When H solute at the (20-21)[1-210] symmetrical tilt grain boundary in hcp Ru (solute concentration at the boundary of 1 atom/0.72 nm²) is calculated with r2SCAN meta-GGA (remark: not checked against measurements; the host has moments that may be an artifact), the E(solute at its most stable site on either fracture surface) − E(solute on an interstitial site in bulk Ru) is -1.01 eV.

We ran r2SCAN meta-GGA on a Zn atom (bonded to 4 O; 2.91 Å from the defect) at interstitial H (charge -1; as a hydroxyl; nearest metals In at 2.6 Å, In at 2.7 Å, In at 2.7 Å, Zn at 2.9 Å and Zn at 3.1 Å) in non-crystalline In-Zn oxide of metal composition In:Zn = 1:1 (remark: such values missed their lab check; a learned potential made the glass; metals trap two of the electrons, and in HSE06 such forms are almost never as stable as charge +1; includes a lasting rearrangement of the glass) and found that its electric quadrupole interaction constant C_Q(⁶⁷Zn) is 12.7 MHz and its quadrupolar asymmetry parameter η_Q is 0.32.

We ran PBE0-D3(BJ)//ωB97X-D3(BJ) on the gas-phase dissociation ZrCl(NMe2) → Zr(NMe2) + Cl (remark: not checked against measurements; a ground state's spin is unsure) and found that its bond dissociation energy at 0 K is 5.41 eV.

We ran scalar-relativistic CCSD(T) on an isolated pair of neutral Al and Nb atoms (lowest electronic state found, classical scattering by the repulsive part of the potential, by centre-of-mass energy) (remark: not checked against measurements; less sure, as one determinant describes the pair poorly) and found that its σ_MT(E = 100 eV) is 3.77 Å², its σ_MT(E = 300 eV) is 2.18 Å², its σ_MT(E = 1000 eV) is 1.04 Å² and its σ_MT(E = 3000 eV) is 0.494 Å².